Computed values

- V4Fe4BiSb3 (P-43m): SevenNet-0 (machine-learned potential) polycrystalline shear modulus in the Voigt-Reuss-Hill approximation 11.45 GPa, Young's modulus E in the Hill approximation 33.23 GPa, highest zone-center phonon frequency of the computed cell 241.8 cm⁻¹, energy of mixing ΔE_mix (reference states: VFeSb and VFeBi, both in space group F-43m) 2.169 meV/atom, Poisson's ratio (Voigt–Reuss–Hill average) 0.451, longitudinal sound velocity vl (polycrystalline) 3.944 km s⁻¹
- GeO2, (001)-oriented slab, about 9 Å thick, with Se for the outermost O: rev-vdW-DF2 average DOS within approximately ±0.2 eV of the Fermi level 0.362 states/eV per atom